Computed values

cubic ordered NaCaAs0.75P0.25 (space group P-43m) | DFT (PBEsol) | ΔH_f -0.8 eV/atom
TaVCu6Zn4 (space group I4/mmm), +3.6% shear strain between [110] and [001] | MS-B86bl | density of states within about 0.4 eV of the Fermi energy 0.487 states/eV per atom